First-principles data

r2SCAN+rVV10 gives an unsupported (011) nanosheet comprising 8 cationic layers of orthorhombic Pca21-ZrO$_{2}$ (bulk P ∥ c, 1×2 cell, 3 × [OH⁻(ads) on the +P face, H⁺(ads) on the −P face] per 76 Å² cell) (remark: not checked against measurements; it may have no barrier to the lower form; only metastable) an expansion (+) or contraction (−) of the 7–8 cation layer spacing relative to bulk (numbering starts at the face the polarization points toward) of -6.4 %.

r2SCAN+rVV10 predicts that a free-standing (011) film of 8 cation layers cut from polar orthorhombic (Pca21) Hf0.5Zr0.5O2 (polar axis c, Hf and Zr in alternate planes, with 1 NH3 taken up on each face per 37 Å² cell) (remark: not checked against measurements; it may have no barrier to the lower form; only metastable) has an expansion (+) or contraction (−) of the 7–8 cation layer spacing relative to bulk (numbering starts at the face the polarization points toward) of -11.3 %.